* Ti on Mo's site beside a vacancy of S in free-standing monolayer 2H-MoS2: DFT-HSE06 (remark: a lower bound, as the guest's own compounds aren't counted; not checked against measurements) formation energy when neutral (Mo-rich, with Ti from hcp Ti) 0.87 eV, formation energy when neutral (S-rich, with Ti from hcp Ti) -0.59 eV
* substitutional Al on the B site (Al_B) in freestanding monolayer h-BN: r2SCAN+rVV10 (remark: depends on the cell's size; not checked against measurements) formation energy when neutral (from fcc Al and α-B) 2.61 eV